DFT (r2SCAN) predicts that RhIrSi in F-43m, cubic has a DOS(EF) of 0.75 per eV per atom.

DFT (r2SCAN) predicts that ZrTa2 in P63/mmc has a DOS(EF) of 1.54 per eV per atom.

DFT (r2SCAN) predicts that Zr4WZn3 in P4/mmm, tetragonal has a DOS(EF) of 0.59 per eV per atom.

DFT (r2SCAN) gives BaCu3Si2 in C2/m a DOS(EF) of 0.33 per eV per atom.

DFT (r2SCAN) predicts that LaNi5Sn2 in Immm, orthorhombic has a DOS(EF) of 0.86 per eV per atom.

DFT (r2SCAN) predicts that SrSc4Al5 in P4/mmm, tetragonal has a DOS(EF) of 0.42 per eV per atom.

r²SCAN+U gives MnRh2O6 in P4_2/mnm, tetragonal a DOS(EF) of 0.18 per eV per atom.

r²SCAN+U gives BiNiIn2O6 in R3, rhombohedral a DOS(EF) of 0.16 per eV per atom.

DFT (r2SCAN) gives Pt4Au5 in I4/mmm, tetragonal a DOS(EF) of 0.65 per eV per atom.

r²SCAN+rVV10 gives La2SnTe in C2/c, monoclinic a DOS(EF) of 0.17 per eV per atom.

DFT (r2SCAN) gives LaRhCuGa2 in P4/nmm, tetragonal a DOS(EF) of 0.50 per eV per atom.

r²SCAN+rVV10 predicts that Mg2In2Bi in P-1, triclinic has a DOS(EF) of 0.40 per eV per atom.

DFT (r2SCAN) predicts that Mg4Pt3Ag in R-3m, rhombohedral has a DOS(EF) of 0.31 per eV per atom.

DFT (r2SCAN) gives Mn2IrGe in P4/mmm a DOS(EF) of 0.36 per eV per atom.

DFT (r2SCAN) predicts that Au3GaSn in C2/m, monoclinic has a DOS(EF) of 0.32 per eV per atom.

DFT (r2SCAN) predicts that Ag6Au5Sn in Immm has a DOS(EF) of 0.26 per eV per atom.